crystal; case; theory; remark; result
the reaction Mo(CH2CHCH2)Cp(CO)2* → Mo(CH2CCH2)Cp(CO)2* + H* on Mo(321) precovered with 1.8 (Cp) per nm²; 1.67 nm² cell; optB88-vdW//rev-vdW-DF2; "the same calculation in rev-vdW-DF2 missed its lab check on clean surfaces' barriers; an adsorbate's ring lies on the surface, and has nearly left its metal; it may split as it lands"; activation barrier relative to the adsorbed reactant 1.18 eV
decomposition Al(CH3)Cl2* → AlCl2* + CH3* on CuAl(001) in its η2 phase (Al/Cu-terminated, axes b < c < a); -; optB88-vdW//rev-vdW-DF2; the same calculation in rev-vdW-DF2 missed its lab check; "activation barrier relative to the adsorbed reactant 0.65 eV; saddle-point energy with respect to the gaseous reactant -1.47 eV"
Al(CH3)F(ads) → Al(CH3)(ads) + F(ads) on Al-terminated Ni2Al3(10-11); -; rev-vdW-DF2; this method missed its lab check; activation barrier relative to the adsorbed reactant 0.37 eV
dissociation step *CHCHCH → *C2H2 + *CH on the (100) facet of Rh; -; r²SCAN+rVV10//rev-vdW-DF2; the same calculation in rev-vdW-DF2 missed its lab check; activation barrier relative to the adsorbed reactant 0.86 eV
the reaction Pt(CH3)2(CO)2* → Pt(CH3)(CO)2* + CH3* on Si-terminated PtSi(011) (axes b < a < c) precovered with 3.8 N(CH3)2 per nm²; 1.58 nm² cell; r²SCAN+rVV10//rev-vdW-DF2; the same calculation in rev-vdW-DF2 missed its lab check on clean surfaces' barriers; "activation barrier relative to the adsorbed reactant 0.48 eV; saddle-point energy with respect to the gaseous reactant -0.71 eV; ΔETS relative to the clean surface (gas-phase reference for both) 0.67 eV"
reaction Ni(iPr-amd)2* → Ni(iPr-amd)* + iPr-amd* on Al/Ni-terminated NiAl(110) precovered with 21.9 Ni per nm²; 1.64 nm² cell, iPr-amd: N,N'-diisopropylacetamidinate; RPBE//rev-vdW-DF2; "may include the slab's own magnetism; the barrier may be far too high, as the path may not begin at the reactant's lowest pose; the surface itself rearranges; the program warned about an electronic state"; activation barrier relative to the adsorbed reactant 0.45 eV
the reaction Hf(N(CH3)2)2(NH3)* → Hf(N(CH3)2)2* + NH3* on Hf/N-terminated HfN(100); -; optB88-vdW//rev-vdW-DF2; "the same calculation in rev-vdW-DF2 missed its lab check; only an estimate, as no saddle converged"; activation barrier relative to the adsorbed reactant 0.87 eV
dissociation of adsorbed CHCHCHCHCCH2C into adsorbed CHCCHCHCCH2C and H on Ir(100); -; RPBE//rev-vdW-DF2; -; activation barrier relative to the adsorbed reactant 0.09 eV
reaction SiH3CH3* → SiH2CH3* + H* on Si-terminated C54-TiSi2(111) precovered with 3.9 (Cp) per nm²; 1.82 nm² cell; rev-vdW-DF2; "this method missed its lab check on clean surfaces' barriers; the layer has a lower arrangement that the search missed"; "activation barrier relative to the adsorbed reactant 0.84 eV; saddle-point energy with respect to the gaseous reactant 0.52 eV"
reaction hfac* → CF3C(O)CC(CF3)O* + H* on Al/Cu-terminated θ-CuAl2(101); hfac: hexafluoroacetylacetonate; RPBE//rev-vdW-DF2; the surface itself rearranges; activation barrier relative to the adsorbed reactant 1.61 eV
splitting of surface-bound OH into adsorbed hydrogen and oxygen atoms on Al/Ru-terminated RuAl(110); -; RPBE//rev-vdW-DF2; -; activation barrier relative to the adsorbed reactant 0.87 eV
reaction Rh(cyclo[CCHCHCHCH])* → Rh* + cyclo[CCHCHCHCH]* on Si-terminated MnP-type RhSi(011) (axes b < a < c) precovered with 15.2 Si per nm²; 1.58 nm² cell; RPBE//rev-vdW-DF2; "the surface itself rearranges; an adsorbed state may be short-lived; the saddle has no imaginary mode on a rigid slab"; activation barrier relative to the adsorbed reactant 1.24 eV